Calculated properties

Q: What does r2SCAN give for CsKLi2Sn2S4 [No. 8]?
A: The average volume per atom is 28.1 Å^3/atom.

Task: estimate the r²SCAN-L result for Na2InGaSe4 [No. 82] (pressurized to 0.5 GPa).
Answer: average volume per atom 28.1 Å^3/atom

Task: estimate the r2SCAN result for AlHfZn4 [P6/mmm].
Answer: formation energy from the elements -0.19 eV per atom

Q: What does HSE06 give for Pd3S2 [No. 155]?
A: The electronic density of states near the Fermi level (within about 0.2 eV) is 0.280 states/eV per atom.